First-principles data

1. HCOOH* + F* → HCOO* + HF* on Mo(111): r2SCAN+rVV10//rev-vdW-DF2 (remark: not checked against measurements) reaction energy (each species adsorbed separately) 0.40 eV
2. decomposition of adsorbed CHNH2 to adsorbed NH2 and adsorbed CH on the Ru(10-11) surface: rev-vdW-DF2 (remark: not checked against measurements) reaction energy (each species adsorbed separately) -1.27 eV